Computed values

Q: What does r²SCAN give for an In atom (bonded to 5 O; 2.45 Å from the defect) at an O vacancy (charge +2; the missing O was bonded to 3 In and 1 Zn; nearest metals In at 2.2 Å, Zn at 2.2 Å, In at 2.5 Å, In at 2.5 Å and Zn at 3.2 Å) in amorphous oxide of In and Zn in the atomic ratio 1:2 (remark: not checked against measurements; a learned potential made the glass; includes a lasting rearrangement of the glass; without the cell's charged background, about 0.2 eV higher per unit of positive charge; with the core hole its sign may differ)?
A: The initial-state In 1s core-level binding energy shift relative to the In average in the defect-free film is 0.40 eV and the ΔEB(In 1s, initial state) with respect to the same site in the defect-free cell is 0.34 eV.

Q: What does r²SCAN give for an In atom (bonded to 5 O and 1 H; to 6 O without the defect; 1.89 Å from the defect) at interstitial H (charge -1; as H on metal; nearest metals In at 1.8 Å, In at 1.9 Å, In at 3.0 Å, In at 3.5 Å and Zn at 3.6 Å) in amorphous oxide of In and Zn in the atomic ratio 5:1 (remark: not checked against measurements; a learned potential made the glass; usually not the lowest form at this charge; without the cell's charged background, about 0.2 eV higher per unit of positive charge; with the core hole its sign may differ)?
A: The initial-state In 1s core-level binding energy shift relative to the In average in the defect-free film is 0.28 eV and the ΔEB(In 1s, initial state) with respect to the same site in the defect-free cell is -0.20 eV.

Q: What does r²SCAN give for an In atom (bonded to 6 O; 3.94 Å from the defect) at two interstitial H from a split H2 (charge 0; as one H on metal and a hydroxyl; the metals nearest to either H are In at 1.8 Å, Ga at 2.6 Å, In at 2.7 Å, In at 2.7 Å and In at 2.8 Å) in amorphous oxide of In and Ga in the atomic ratio 2:1 (remark: not checked against measurements; a learned potential made the glass; with the core hole its sign may differ)?
A: The initial-state In 1s core-level binding energy shift relative to the In average in the defect-free film is 0.08 eV and the ΔEB(In 1s, initial state) with respect to the same site in the defect-free cell is 0.18 eV.